First-principles data

- zircon-type HfSiO4, Zn incorporated on the Hf sublattice, charge -1, spin 1/2, about Cs symmetry, nucleus: Si with 4 O at 1.57 to 1.67 Å, 1.67 Å from the atom with the most spin: r²SCAN on HSE06 geometries (remark: this charge is never the stable one; the isotropic part lacks core polarization) isotropic ²⁹Si hyperfine coupling a 28.6 MHz, axial ²⁹Si hyperfine coupling b (A∥ = a + 2b) -0.45 MHz
- 4H-SiC, Si-Ti pair (Si_C–Ti_Si), 4H polytype, charge -1, spin 1/2, on the quasi-cubic site of C and the quasi-cubic site of Si, about Cs symmetry, nucleus: Si with 4 C at 1.83 to 1.90 Å, 3.23 Å from the atom with the most spin, mean of 2 alike: r²SCAN on HSE06 geometries (remark: a mean over unlike nuclei or directions; the isotropic part lacks core polarization) isotropic ²⁹Si hyperfine coupling a -25.4 MHz, axial ²⁹Si hyperfine coupling b (A∥ = a + 2b) -1.09 MHz
- diamond cubic Si [Fd-3m], Au substitutional next to the vanadium interstitial, charge 0, spin 1, about C3v symmetry, nucleus: Si with 3 Si at 2.32 to 2.33 Å and 1 Au at 2.34 Å, 4.92 Å from the atom with the most spin: HSE06 (remark: the isotropic part lacks core polarization) isotropic ²⁹Si hyperfine coupling a 18.6 MHz, axial ²⁹Si hyperfine coupling b (A∥ = a + 2b) 7.96 MHz
- beta-Si3N4, Si-Ti pair (Si_N–Ti_Si), charge 0, spin 1/2, on the N site with 3 Si at a mean 1.73 Å, about Cs symmetry, nucleus: Si with 4 N at 1.72 to 1.73 Å, 3.53 Å from the atom with the most spin, mean of 2 alike: HSE06 (remark: the isotropic part lacks core polarization) isotropic ²⁹Si hyperfine coupling a -13.1 MHz, axial ²⁹Si hyperfine coupling b (A∥ = a + 2b) -0.64 MHz
- baddeleyite (ZrO2), Si-Ti pair (Si_Zr–Ti_Zr), charge +1, spin 1/2, about C1 symmetry, nucleus: Si with 4 O at 1.64 to 1.68 Å, part of the defect, 2.83 Å from the atom with the most spin: HSE06 (remark: a lower, rearranged state exists; the isotropic part lacks core polarization) isotropic ²⁹Si hyperfine coupling a 19.4 MHz, axial ²⁹Si hyperfine coupling b (A∥ = a + 2b) 0.68 MHz
- zinc-blende SiGe, F-O pair (F_i–O_i), an ordered alloy, charge 0, spin 1/2, about Cs symmetry, nucleus: Si with 4 Ge at 2.39 to 2.40 Å, 5.95 Å from the atom with the most spin: DD-PBE0 on HSE06 geometries (remark: this charge is never the stable one; sensitive to the k-mesh; the isotropic part lacks core polarization) isotropic ²⁹Si hyperfine coupling a -16.5 MHz, axial ²⁹Si hyperfine coupling b (A∥ = a + 2b) -2.27 MHz
- alpha-quartz SiO2 [P3221], Al on Si's site next to Zr on Si's site, charge 0, spin 1/2, about C1 symmetry, nucleus: Si with 4 O at 1.60 to 1.62 Å, 3.46 Å from the atom with the most spin: HSE06 (remark: HSE06, which gave the structure, may spread the hole too far; the isotropic part lacks core polarization) isotropic ²⁹Si hyperfine coupling a 11.7 MHz, axial ²⁹Si hyperfine coupling b (A∥ = a + 2b) -0.76 MHz